| Crystal | Symmetry | System | Method | V/N [Å3/atom] |
|---|---|---|---|---|
| TiHf2N3 | Immm | - | r²SCAN | 11.0 |
| Al3InSb2As2 | Cm | under biaxial strain of -0.8% in the (010) plane | PET-MAD-S 1.6+D3(BJ) (machine-learned potential) | 26.7 |